Simulation summary

Mg3Zr8N11 (R-3m) by r2SCAN meta-GGA => E_f -1.75 eV atom⁻¹
TlBi2 (#191) by r²SCAN+rVV10 => E_f 0.00 eV atom⁻¹
K7PuB48 (Pm-3m) by r2SCAN meta-GGA => E_f -0.15 eV atom⁻¹
MgHfAgB3 (P-3m1) by r2SCAN meta-GGA => E_f -0.57 eV atom⁻¹
Ge15Si3Se28S8 (P222) by HSEsol => E_f -0.34 eV atom⁻¹
LiZn2SnO4 (#121) by r2SCAN meta-GGA => E_f -1.60 eV atom⁻¹
Hf4AsN4Br2 (#160) by r²SCAN+D4 => E_f -1.77 eV atom⁻¹
ScAlSi (#63) by DFT (PBEsol) => E_f -0.54 eV atom⁻¹
LaBiTh2O4 (#129) by HSE06 hybrid DFT => E_f -3.27 eV atom⁻¹
Sr2Sn2V4WMoO22 (#1) by r2SCAN meta-GGA => E_f -2.48 eV atom⁻¹
Ba3AgBi4O12 (#229) by r2SCAN meta-GGA => E_f -1.63 eV atom⁻¹
In3Mo4Se8 (#166) by r2SCAN meta-GGA => E_f -0.55 eV atom⁻¹